Simulation summary

At the r²SCAN level, AgCuCo2W2Ti2 [Pm] (superlattice with a 1 + 1 repeat) shows a bulk elastic modulus of 190 GPa.